According to HSE06 on r2SCAN geometries, slip by 1/2[1-10] on (111) in boron nitride (F-43m) (on the shuffle plane) (remark: not checked against measurements) has a γ_us (normal and lateral relaxation) of 7268 mJ/m².
According to optB88-vdW//rev-vdW-DF2, CH3Cl bound to the (001) face of β-Mo2N terminated by both molybdenum and nitrogen (remark: the same calculation in rev-vdW-DF2 missed its lab check) has an E_ad (negative = bound) of -0.80 eV and a formation energy E_f with respect to gaseous CH4, HCl and H2 of 0.02 eV.
At the rev-vdW-DF2 level, the dissociation of adsorbed cyclo[CH(SiCl)CHCHCHCH] into adsorbed Cp and SiCl on Si-terminated IrSi(011) (lattice parameters b < a < c) (remark: this method missed its lab check) shows an energy barrier for the surface reaction from the adsorbed initial state of 0.79 eV.
According to transition-state theory on HSE06-D3(BJ)//r2SCAN+rVV10, the reaction SiHCl3(g) → SiHCl2* + Cl* (dissociative adsorption; SiHCl2 goes to the Ge atom and Cl to the Si atom) at two bonded surface atoms (bare Si and bare Ge) on otherwise H-covered Si(110) (1.25 nm² cell) (remark: r2SCAN+rVV10 missed its lab check on barriers) has a log10 of the gas-surface reaction rate in s⁻¹ per free site at a reactant gas pressure of 1 Torr and 400 °C of 2.0, a log10 of the gas-surface reaction rate in s⁻¹ per free site at a reactant gas pressure of 1 Torr and 600 °C of 1.8, a log10 of the gas-surface reaction rate in s⁻¹ per free site at a reactant gas pressure of 1 Torr and 800 °C of 1.7, a log10 of the gas-surface reaction rate in s⁻¹ per free site at a reactant gas pressure of 1 Torr and 1000 °C of 1.7, a log10[k(400 °C)/s⁻¹], starting from the adsorbed state of 9.5 and a log10[k(600 °C)/s⁻¹], starting from the adsorbed state of 10.0.